First-principles data

Calculations on [Cu(C₂H₂N₃)(C₂H₃N₃)(H₂O)₃]⁺(aq) (square pyramidal, doublet, ligand bound by 2 ring N, protonated at ring N; ligand, in any protonation state: 1,2,4-triazole) with B3LYP-D4/C-PCM with 12 explicit outer waters yield a mean bond length from Cu to the ligand's ring N of 1.996 Å, a mean bond length from Cu to water of 2.113 Å, a number of hydrogen bonds donated to the outer waters of 6 and a number of hydrogen bonds accepted from the outer waters of 3.